Calculated properties

According to BEEF-vdW, IrPtCu3Al5 [P4mm, tetragonal] has a DOS within ~0.2 eV of E_F of 0.368 states/eV per atom.